dielectric-dependent PBE0 gives amorphous MgO/ML MoTe2 (remark: a learned potential made the glass; this method failed its lab check) a calculated insulator band gap of 5.660 eV.
r2SCAN+rVV10 with HSE06 band edges predicts that tetragonal GeO2 (110) on an orthorhombic SiSe2 (010) substrate has a valence band discontinuity ΔEv (positive if higher in GeO2) of -2.87 eV and a conduction band discontinuity ΔEc (positive if higher in GeO2) of -1.77 eV.